Calculated properties

crystal & system & functional & remark & +2/0 trap level above the silicon valence band edge [eV] \\
\hline
V_Si near the SiO$_2$/Si(001) interface, model 3 & 2.0 Å deep on the Si side of interface 2, 4 Si bonds at the site & HISS & one site in one model; one charge is only metastable; a nearby site is lower; a lower state of another sort isn't counted; the defect moves or rebonds away from this site; includes a wider rearrangement of the stack; not converged with the cell's size; the same calculation in HSE06 missed its lab check & -0.80 \\